Simulation summary

r²SCAN+rVV10//rev-vdW-DF2 gives *Ni(PF3)4 decomposition to *Ni(PF3)3 + *PF3 over the Ni/Si-terminated (010) facet of NiSi (lattice constants b < a < c) (remark: this method puts whole depositions too far uphill; the surface itself rearranges) an energy of reaction with all species adsorbed separately of -1.76 eV.
G0W0@r²SCAN + r²SCAN relaxation energies gives Na on Sn's site in Zn2SnO4 (P4122) (remark: an unsure finite-size correction; the host's gap may be too narrow; the carriers probably lie mostly on the host's atoms; not converged with the cell's size; not checked against measurements) a triple acceptor level (-2/-3) above Ev of 2.15 eV.
PBEsol ΔSCF on r²SCAN+rVV10 geometries gives a surface Hf atom (bonded to 5 O, and to F of the adsorbate; 1.4 Å below the adsorbate-free surface's top heavy atom) beside intact adsorbed CHF3 on bare monoclinic HfO2(001) (coverage 0.95 per nm²) (remark: its lab check passed, but had no case like this; the surface is metastable, as it has a lower form; its calibration, in a metal, may not carry over; a bond of the surface opens; less sure for a transition metal in a compound) an EB(Hf 4f7/2) (adsorbate-free surface E_vac = 0, calibrated to one experimental line) of 22.04 eV.
a mean-field microkinetic model on optB88-vdW//rev-vdW-DF2 (worse than guessing on published processes) predicts that Ni2Al3-on-Ni2Al3(10-11) thermal ALD (Al-terminated starting surface, Ni(CO)4 pulse then Al(C2H5)3 pulse) (doses: 10 Pa for 2 s then 100 Pa for 10 s, with 5 s purges) (remark: this model missed its lab check; growth from the precursor alone may be false; the model has no sink for the precursor's carbon, so any that stays limits growth; unlimited, CVD-like growth from an endless supply of gas, off the film's composition, with solid C favoured) has a net growth per cycle of aluminum at a deposition temperature of 100 °C of 0.21 atoms/nm² and a net growth per cycle of nickel at a deposition temperature of 100 °C of 5.4 atoms/nm².
HSE06 ΔSCF on r²SCAN+rVV10 geometries predicts that an Al atom (bonded to 2 C and Cl, and to O of the surface) of intact adsorbed AlMe2Cl on (10-10)-oriented AlN whose outermost Al atoms each carry one OH and whose outermost N atoms each carry one H (surface coverage 1.08 nm⁻²) (remark: not checked against measurements; the surface is metastable, as it has a lower form) has an Al 2p3/2 XPS chemical shift vs. gas-phase Al(CH3)2Cl (its Al bonded to 2 C and Cl) of -2.54 eV.
DD-PBE0 on HSE06 geometries predicts that indium-site ruthenium (RuIn) in bixbyite In2O3 (charge +1, spin 1, on the In site with 6 O at a mean 2.18 Å, about Ci symmetry, nucleus: In with 6 O at 2.11 to 2.22 Å, 3.83 Å from the atom with the most spin, mean of 2 alike) has a NQCC of ¹¹⁵In of -141 MHz and a spin-up minus spin-down electron count in the atom's Voronoi cell of 0.003 electrons.
rev-vdW-DF2 predicts that Ir(MeCp)(cod) adsorbed on Ir(211) precovered with 7.7 NH per nm² (1.82 nm² cell, cod: 1,5-cyclooctadiene) has a maximum Ir-C bond length within the adsorbate of 2.31 Å and a longest C–C bond in the adsorbed species of 1.54 Å.
r²SCAN+rVV10 predicts that (Y, Ta):Hf0.5Zr0.5O2, antipolar orthorhombic Pbca, Y/(all cations) = 6.25%, Ta/(all cations) = 6.25% (Hf14Zr14Y2Ta2O64 SQS supercell, one configuration, matched to the polar phase's (001) plane at 0% biaxial strain, own lowest-energy orientation) (remark: not checked against measurements) has a smallest pseudocubic lattice constant of 5.026 Å, an intermediate pseudocubic lattice parameter of 5.050 Å and a longest pseudocubic lattice parameter of 5.255 Å.
LAK on r²SCAN geometries predicts that heavily C-doped InN (P6₃mc) at a doping level of 8.9×10²⁰ cm⁻³ (2.78% of In replaced) (q = 0 dopants in a periodic supercell, undoped-host r2SCAN lattice parameters, site symmetry Cs, scalar-relativistic) (remark: the same calculation in HSE06 missed its lab check) has a theoretical energy gap change of the dopant-free host with an equal number of excess electrons in a homogeneous neutralizing background of -0.018 eV, an optical gap widening in a charged cell of the undoped host with as many extra electrons and a uniform positive background of 1.662 eV, a Drude effective mass of the pure host with as many conduction electrons on a homogeneous positive background of 0.413 m0 and a bare free-carrier plasmon energy of the impurity-free host with the same number of added electrons in jellium of 1.72 eV.
HISS predicts that an extra carbon atom in an interstitial position near the SiO2/SiC(1-100) boundary (4H polytype) (interface 2, 5.1 Å inside the a-SiO2, the +2 charge state binding to 1 O and 1 Si, the -2 state to 1 O and 2 Si) (remark: one site in one model; one charge is only metastable; includes a wider rearrangement of the stack; its depth differs with its charge; the same calculation in HSE06 missed its lab check) has an Et − Ev (0/-1), 4H-SiC of 4.02 eV and an Et − Ev (-1/-2), 4H-SiC of 5.12 eV.
r²SCAN+rVV10 gives the reaction SiH(NMe2)3 → SiH(NMe2)2* + NMe2* (dissociative adsorption) on bare β-Si3N4(0001) (cell area 1.50 nm²) a Si-N distance at the transition state (a bond that the reaction forms, shorter of two) of 1.74 Å, a Si-N distance at the transition state (a bond that the reaction forms, longer of two) of 1.85 Å and a TS bond length of the scissile Si-N bond of 2.86 Å.
HSE06 at r²SCAN's lattice predicts that silicon-site aluminum paired with silicon-site aluminum (AlSi–AlSi) in zircon-type HfSiO4 (defect charge 0, C1 point symmetry) has an interatomic distance d_Al–O from the defect Al, averaged over 3 adjacent O atoms of 1.704 Å and an oxygen–oxygen bond distance in the defect centre of 1.451 Å.
RPBE gives diffusion of the interstitial F in bulk RuAl (remark: the same calculation in r2SCAN missed its lab check) a migration energy barrier of 0.10 eV.
DFT-PBEsol predicts that a perfect crystal of fcc Cu (pulled normal to (771) at 0 K with the lateral lattice held and no shear, in its smallest cell, which allows no slip, tension positive) has an axial stress at an applied strain of 18% of 20.9 GPa, an axial stress at an applied strain of 21% of 21.8 GPa, an axial stress at an applied strain of 24% of 22.4 GPa, an axial stress at an applied strain of 27% of 22.7 GPa, an axial stress at an applied strain of 30% of 22.9 GPa and an axial stress at an applied strain of 33% of 23.0 GPa.
rev-vdW-DF2 on r²SCAN+rVV10 geometries predicts that one H2 molecule in LaAlO3 in non-crystalline form (remark: not checked against measurements; a learned potential made the glass; for the intact gas, which may also react with the glass; in some cells the gas reacts beyond the saddle, or a lower path may be missing) has a 5-cell median of the bottleneck energy on the easiest permeation path through the glass, relative to the permeant in vacuum of 1.39 eV.
DFT-HSE06 predicts that a V_O defect in the vicinity of the interface between HfO2 and the Ga-terminated (001) surface of GaAs (0.4 Å into the amorphous HfO2 from interface 2, the lower cation-terminated (001) face of GaAs against HfO2, at a site bonded to 2 Ga + 1 Hf) (remark: one site in one model; a lower structure may be missing; this method missed its lab check; includes rebonding) has a ΔQ (+2/0) of 12.2 amu^½ Å.